Calculated properties

We ran r2SCAN+rVV10 on the etch step (*O)SiF3 + HF(g) → *OH + SiF4(g) (HF breaking the last Si-O back bond, with a neighbouring group of the surface as the proton's relay; once the site has reacted with 2 HF) on amorphous SiO2 with 1.4 free OH per nm² (at the Si that starts bonded to F at 1.56, F at 1.57, F at 1.58 and O at 1.59 Å, whose 1.59 Å bond breaks, 1.45 nm² cell) (remark: this method missed its lab check on barriers; a lower path may exist; one patch of a glass that a learned potential made; one site of one small amorphous model; the surface is metastable, as it has a lower form) and found that its activation barrier (from the adsorbed state) is 1.90 eV, its transition-state energy (relative to the separated reactants) is 1.40 eV and its reverse barrier (from the adsorbed products) is 1.75 eV.

When NaCl-type GaN with 8.33% Zn and 8.33% Si substitution on the cation sublattice (zero pressure, one Ga<sub>40</sub>Zn<sub>4</sub>Si<sub>4</sub>N<sub>48</sub> SQS) is calculated with DFT-LDA (remark: the same calculation in r2SCAN+rVV10 missed its lab check), the energy relative to the wurtzite phase is 817.1 meV per formula unit.

When TiN (titanium mononitride) (Fm-3m) ((001)[110] shear loading, all other σ<sub>ij</sub> = 0) is calculated with r²SCAN, the volume change (at 21% shear strain) is 0.4 %, the volume change (at 24.5% shear strain) is 0.8 %, the volume change (at 28% shear strain) is 1.5 % and the volume change (at 31.5% shear strain) is 2.5 %.

We ran rev-vdW-DF2 on CH adsorbed on Ru(0001) with a precoverage of 3.9 CN nm⁻² (supercell area of 1.02 nm²) and found that its shortest bond from adsorbate C to surface Ru is 1.97 Å and its C-H bond length within the adsorbate is 1.10 Å.

We ran r2SCAN+rVV10 on ZrO<sub>2</sub> with the monoclinic P21/c crystal structure (film constrained in plane to the (101) net of the polar phase, biaxially strained by -2%, in its own energetically favored orientation) (remark: not checked against measurements; the monoclinic phase is strongly distorted) and found that its shortest edge of the pseudocubic cell is 4.960 Å, its middle edge of the pseudocubic cell is 5.210 Å and its longest edge of the pseudocubic cell is 5.480 Å.

We ran ωB97X-D3(BJ) on gaseous SnCl3(OMe)⁻ (doublet, anion of: trichloro(methoxo)tin) and found that its zero-point energy is 1.203 eV.

When Au on Se's site in free-standing monolayer InSe is calculated with HSE (remark: such sites, shapes and spins missed their lab check), the net spin moment (charge -1) is 0.0 μB, the distance from the Au atom to its nearest neighbour, In (charge -1) is 2.57 Å and the Bader charge of the Au atom (charge -1) is -0.62 e.

When perovskite SrHfO3 with 2 Nb for Hf and 1 Sr vacancy in 8 formula units (lowest arrangement found, stress-free, space group P1, pseudocubic axes a ≤ b ≤ c) is calculated with DFT-LDA (remark: not checked against measurements; includes local shifts around the defects), the mean polar displacement of Hf along a is 0.004 Å, the mean polar displacement of Hf along b is 0.007 Å and the mean polar displacement of Hf along c is 0.023 Å.

When the gas-phase ion-pair process e⁻ + Al(OH)<sub>2</sub> → Al(OH)⁺ + OH⁻ + e⁻ is calculated with B2GP-PLYP-D3(BJ)//ωB97X-D3(BJ) (remark: not checked against measurements), the thermochemical threshold energy at 0 K is 10.51 eV.

We ran HSE06-D3(BJ)//r2SCAN+rVV10 on the ligand transfer F* + HCl → Cl* + HF, which hands Cl to a top Mg atom (originally bonded to 5 F) on (110) MgF<sub>2</sub> surface (1.58 nm² supercell) (remark: not checked against measurements) and found that its adsorption energy before reaction (negative if bound) is -0.84 eV.

We ran PBE0-D3(BJ)//ωB97X-D3(BJ) on the gas-phase ion-pair formation e⁻ + CoCp(CO)(N2) → Co(CO)(N2)⁺ + Cp⁻ + e⁻ (remark: not checked against measurements; a ground state's spin is unsure) and found that its thermochemical threshold energy at 0 K is 7.93 eV.

We ran r2SCAN+rVV10//rev-vdW-DF2 on the surface reaction SiCl<sub>3</sub>N(C(CH<sub>3</sub>)(NCH<sub>3</sub>))(CH<sub>3</sub>)(ads) → Me-amd(ads) + SiCl<sub>3</sub>(ads) on IrSi(011) (Si termination, b < a < c) (Me-amd: N,N'-dimethylacetamidinate) (remark: the same calculation in rev-vdW-DF2 missed its lab check; a lower, chelated state may have been missed; only an estimate, as no saddle converged) and found that its activation barrier from the adsorbed reactant is 0.79 eV.